Calculated properties

HSE06 run on ZnMgSe2 (#115), As-for-Mg substitution (As_{Mg}), atomically ordered alloy (remark: the host's gap may be too narrow) finished: charge-state transition level (+/2+) referenced to the VBM = 0.45 eV, charge-state transition level (+/2+) under the CBM = 2.49 eV, charge-state transition level (0/+) referenced to the VBM = 1.99 eV, charge-state transition level (0/+) under the CBM = 0.95 eV, charge-state transition level (−/0) referenced to the VBM = 2.45 eV, charge-state transition level (−/0) under the CBM = 0.49 eV
DD-RSH-CAM run on tetragonal perovskite TiPbO3, Rh-for-Ti substitution (Rh_{Ti}) (remark: less sure for a partly filled d or f shell; a lower state may be missing) finished: charge-state transition level (2−/−) referenced to the VBM = 2.23 eV, charge-state transition level (2−/−) under the CBM = 1.63 eV, charge-state transition level (3−/2−) referenced to the VBM = 3.35 eV, charge-state transition level (3−/2−) under the CBM = 0.51 eV
DD-RSH-CAM run on ZrHfO4 (#2), interstitial Ag (Ag_{i}), atomically ordered alloy (remark: a lower state may be missing; the carriers may be the host's own; less sure for a partly filled d or f shell; this method missed its lab check) finished: charge-state transition level (2+/3+) referenced to the VBM = 1.66 eV, charge-state transition level (2+/3+) under the CBM = 4.87 eV, charge-state transition level (+/2+) referenced to the VBM = 2.17 eV, charge-state transition level (+/2+) under the CBM = 4.36 eV, charge-state transition level (−/+) referenced to the VBM = 5.49 eV, charge-state transition level (−/+) under the CBM = 1.04 eV
DD-RSH-CAM run on Al8SbAs7 (F-43m), Hf on Al's site, an ordered alloy, on the 16e site with 4 As neighbours at a mean 2.48 Å (remark: spin-orbit coupling matters here, and is left out; less sure for a partly filled d or f shell; this method missed its lab check) finished: charge-state transition level (0/+) referenced to the VBM = 1.45 eV, charge-state transition level (0/+) under the CBM = 0.33 eV
DD-RSH-CAM run on HfSiO4 (I41/amd), Cd on Si's site finished: charge-state transition level (2−/+) referenced to the VBM = 3.11 eV, charge-state transition level (2−/+) under the CBM = 5.79 eV, charge-state transition level (4−/2−) referenced to the VBM = 7.97 eV, charge-state transition level (4−/2−) under the CBM = 0.93 eV
G0W0@r²SCAN + r²SCAN relaxation energies run on Al7BN8 (#8), Pd-for-Al substitution (Pd_{Al}), chemically ordered alloy, 4b site, 4 N neighbors, mean bond length 1.90 Å (remark: less sure for a partly filled d or f shell; a charge may not be stable; the host's gap may be too narrow; not converged with the cell's size; not checked against measurements) finished: charge-state transition level (2+/3+) referenced to the VBM = 1.07 eV, charge-state transition level (+/2+) referenced to the VBM = 1.31 eV, charge-state transition level (0/+) referenced to the VBM = 1.53 eV
dielectric-dependent range-separated hybrid r²SCAN run on zirconium atom replacing platinum in a free-standing 1T-PtSe2 monolayer (remark: such values missed their lab check) finished: charge-state transition level (0/+) referenced to the VBM = 0.20 eV, charge-state transition level (0/+) under the CBM = 2.27 eV, (+1/0) charge transition level relative to the vacuum level = -6.24 eV
HISS run on wurtzite AlN (#186), Co-for-Al substitution (Co_{Al}), total magnetic moment 4 μB for q = 0 and 3 μB for q = -1 (remark: this method missed its lab check) finished: charge-state transition level (−/0) referenced to the VBM = 2.25 eV, charge-state transition level (−/0) under the CBM = 4.37 eV
HSE06 run on polar orthorhombic HfO2 (#29), H-Sc pair (H_{i}–Sc_{Hf}), lowest formation energy configuration for each q (remark: not checked against measurements) finished: charge-state transition level (2−/0) referenced to the VBM = 4.29 eV, pressure coefficient of the energy separation from the VBM up to the (0/-2) level = 9 meV/GPa, pressure coefficient of E_C − ε(0/-2) = 0 meV/GPa
DD-RSH-CAM run on α-Si3N4 (P31c), interstitial Al (remark: a lower state may be missing; an unsure finite-size correction; the carriers may be the host's own; a charge may not be stable; this method missed its lab check) finished: charge-state transition level (5−/3−) referenced to the VBM = 6.61 eV, charge-state transition level (5−/3−) under the CBM = 0.65 eV
r²SCAN with HSE06 band edges run on CaF2 (#225), Se-for-F substitution (Se_{F}) (remark: the host's gap may be too narrow; this method missed its lab check) finished: charge-state transition level (0/+) referenced to the VBM = 4.05 eV, charge-state transition level (0/+) under the CBM = 5.40 eV, charge-state transition level (−/0) referenced to the VBM = 5.11 eV, charge-state transition level (−/0) under the CBM = 4.34 eV
HSE06 run on zinc-blende ZnS (F-43m), interstitial As (remark: a lower state may be missing; the host's gap may be too narrow; this method missed its lab check) finished: charge-state transition level (0/+) referenced to the VBM = 1.82 eV, charge-state transition level (0/+) under the CBM = 1.55 eV, charge-state transition level (−/0) referenced to the VBM = 2.13 eV, charge-state transition level (−/0) under the CBM = 1.25 eV
HSE06 run on beta-Ga2O3 (#12), Co-for-Ga substitution (Co_{Ga}), at the Ga site with 6 O neighbors (average distance 2.00 Å), spin moment 0 μB in the 0 charge state and 1 μB in the -1 charge state, with the -1 charge state in a metastable structure (remark: the spin is unsure; a lower electronic state was found) finished: charge-state transition level (−/0) referenced to the VBM = 3.33 eV, charge-state transition level (−/0) under the CBM = 0.88 eV
r²SCAN with HSE06 band edges run on Al3InAs4 (#215), Ti-for-In substitution (Ti_{In}), atomically ordered alloy (remark: less sure for a partly filled d or f shell; this method missed its lab check) finished: charge-state transition level (0/+) referenced to the VBM = 0.92 eV, charge-state transition level (0/+) under the CBM = 1.23 eV, charge-state transition level (−/0) referenced to the VBM = 1.66 eV, charge-state transition level (−/0) under the CBM = 0.49 eV
HSE06 run on substitutional defect Ta_S in an unsupported 2H-WS2 sheet one monolayer thick (remark: such values missed their lab check) finished: charge-state transition level (0/+) referenced to the VBM = 1.16 eV, charge-state transition level (0/+) under the CBM = 1.20 eV, (+1/0) charge transition level relative to the vacuum level = -4.96 eV, charge-state transition level (−/0) referenced to the VBM = 2.57 eV, charge-state transition level (−/0) under the CBM = -0.21 eV, (0/-1) charge transition level relative to the vacuum level = -3.55 eV
DD-r²SCAN run on wurtzite ZnO (#186), P-for-O substitution (P_{O}), total spin moment of 0 μB in the +3 charge state and 1 μB in the +2 charge state, with a metastable structure in the +3 charge state (remark: the same atoms are lower as another defect; it has rearranged away from the named sites; one charge is never the lowest (negative U)) finished: charge-state transition level (2+/3+) referenced to the VBM = 2.31 eV, charge-state transition level (2+/3+) under the CBM = 1.04 eV
HSE06 run on c-BN, Br-for-N substitution (Br_{N}) (remark: the host's gap may be too narrow) finished: charge-state transition level (+/2+) referenced to the VBM = 4.55 eV, charge-state transition level (+/2+) under the CBM = 1.24 eV, charge-state transition level (0/+) referenced to the VBM = 5.00 eV, charge-state transition level (0/+) under the CBM = 0.79 eV
HSE06 run on AlGaSb2 (#115), interstitial W (W_{i}), atomically ordered alloy (remark: a lower state may be missing; spin-orbit coupling matters here, and is left out; less sure for a partly filled d or f shell; a charge may not be stable; this method missed its lab check) finished: charge-state transition level (+/2+) referenced to the VBM = 0.11 eV, charge-state transition level (+/2+) under the CBM = 0.98 eV
r²SCAN+rVV10 with HSE06 band edges run on Ge4SeS3 (#2), Pd-for-Ge substitution (Pd_{Ge}), chemically ordered alloy, 2i lattice site, coordination shell of 2 S and 1 Se with mean radius 2.48 Å (remark: less sure for a partly filled d or f shell; a charge may not be stable) finished: charge-state transition level (−/0) referenced to the VBM = 0.59 eV, charge-state transition level (−/0) under the CBM = 1.02 eV, charge-state transition level (2−/−) referenced to the VBM = 0.82 eV, charge-state transition level (2−/−) under the CBM = 0.80 eV
r²SCAN with HSE06 band edges run on rhombohedral BaTiO3 (R3m), interstitial Co (remark: a lower state may be missing; less sure for a partly filled d or f shell; the host's gap is unsure) finished: charge-state transition level (3+/4+) referenced to the VBM = 0.78 eV, charge-state transition level (3+/4+) under the CBM = 3.18 eV, charge-state transition level (2+/3+) referenced to the VBM = 1.88 eV, charge-state transition level (2+/3+) under the CBM = 2.08 eV, charge-state transition level (+/2+) referenced to the VBM = 2.89 eV, charge-state transition level (+/2+) under the CBM = 1.07 eV
r²SCAN run on interstitial Au atom in amorphous hydrogenated silicon nitride, a-SiN:H, containing 20 at.% H, ground-state site in each structural model, averaged over models (remark: not checked against measurements; the glass is a bond-switching model; the guest binds to a flaw of the glass in some cells; inside a band) finished: charge-state transition level (+/3+) referenced to the VBM = -0.11 eV
r²SCAN run on α-Al2O3 (#167), Na-for-Al substitution (Na_{Al}), total magnetic moment 3 μB for q = +1 and 2 μB for q = 0 (remark: the spin is unsure; this method missed its lab check) finished: charge-state transition level (0/+) referenced to the VBM = 0.22 eV, charge-state transition level (0/+) under the CBM = 6.93 eV
r²SCAN with HSE06 band edges + a polaron self-interaction correction run on MgZn3Se4 (P-43m), Li on Mg's site, an ordered alloy (remark: the host's gap may be too narrow; this method missed its lab check) finished: charge-state transition level (−/0) referenced to the VBM = 0.43 eV, charge-state transition level (−/0) under the CBM = 2.20 eV
DD-RSH-CAM + a hydrogenic model with r²SCAN's band mass run on Al4Sb3As (#215), Te-for-As substitution (Te_{As}), atomically ordered alloy (remark: spin-orbit coupling matters here, and is left out; this method missed its lab check) finished: charge-state transition level (0/+) referenced to the VBM = 1.45 eV, charge-state transition level (0/+) under the CBM = 0.02 eV
DD-RSH-CAM run on rhombohedral Bi2Se3 (#166), Cu-for-Bi substitution (Cu_{Bi}) (remark: spin-orbit coupling matters here, and is left out; less sure for a partly filled d or f shell; this method missed its lab check) finished: charge-state transition level (2−/−) referenced to the VBM = 0.42 eV, charge-state transition level (2−/−) under the CBM = 0.33 eV
r²SCAN with HSE06 band edges run on wurtzite BeO (P63mc), interstitial Fe (remark: a lower state may be missing; not converged with the cell's size; less sure for a partly filled d or f shell; a charge may not be stable; an unsure finite-size correction; the host's gap may be too narrow) finished: charge-state transition level (4−/2−) referenced to the VBM = 9.39 eV, charge-state transition level (4−/2−) under the CBM = 0.17 eV
r²SCAN with HSE06 band edges run on GaAl7N8 (Cm), Pd on Al's site, an ordered alloy, on the 2a site with 4 N neighbours at a mean 1.90 Å (remark: less sure for a partly filled d or f shell; the host's gap may be too narrow) finished: charge-state transition level (+/2+) referenced to the VBM = 0.44 eV, charge-state transition level (+/2+) under the CBM = 4.79 eV, charge-state transition level (0/+) referenced to the VBM = 1.29 eV, charge-state transition level (0/+) under the CBM = 3.94 eV, charge-state transition level (−/0) referenced to the VBM = 2.69 eV, charge-state transition level (−/0) under the CBM = 2.54 eV
HSE06 run on substitutional defect Nb_Se in an unsupported 2H-MoSe2 sheet one monolayer thick (remark: such values missed their lab check) finished: charge-state transition level (0/+) referenced to the VBM = 0.87 eV, charge-state transition level (0/+) under the CBM = 1.10 eV, (+1/0) charge transition level relative to the vacuum level = -4.85 eV
r²SCAN+rVV10+SOC run on B adatom on a freestanding 2H-MoTe2 monolayer (remark: the same atoms are lower as another defect; such values missed their lab check) finished: charge-state transition level (0/+) referenced to the VBM = 0.46 eV, charge-state transition level (0/+) under the CBM = 0.57 eV, (+1/0) charge transition level relative to the vacuum level = -4.48 eV, charge-state transition level (−/0) referenced to the VBM = 1.12 eV, charge-state transition level (−/0) under the CBM = -0.08 eV, (0/-1) charge transition level relative to the vacuum level = -3.83 eV
G0W0@r²SCAN + r²SCAN relaxation energies run on rhombohedral YOF, Re-for-Y substitution (Re_{Y}) (remark: spin-orbit coupling matters here, and is left out; less sure for a partly filled d or f shell; a charge may not be stable; an unsure finite-size correction; the carriers may be the host's own; the host's gap may be too narrow; not converged with the cell's size; not checked against measurements) finished: charge-state transition level (4−/3−) referenced to the VBM = 6.95 eV
HISS run on MgO (#225), interstitial H (H_{i}), total magnetic moment 1 μB for q = 0 and 0 μB for q = -1 (remark: one charge is never the lowest (negative U); this method missed its lab check) finished: charge-state transition level (−/0) referenced to the VBM = 4.74 eV, charge-state transition level (−/0) under the CBM = 3.07 eV
r²SCAN with HSE06 band edges run on ZrSiO4 (#141), interstitial W (W_{i}) (remark: a lower state may be missing; spin-orbit coupling matters here, and is left out; less sure for a partly filled d or f shell; an unsure finite-size correction; a charge may not be stable; the host's gap may be too narrow) finished: charge-state transition level (4+/5+) referenced to the VBM = 2.47 eV, charge-state transition level (4+/5+) under the CBM = 3.98 eV, charge-state transition level (3+/4+) referenced to the VBM = 2.67 eV, charge-state transition level (3+/4+) under the CBM = 3.78 eV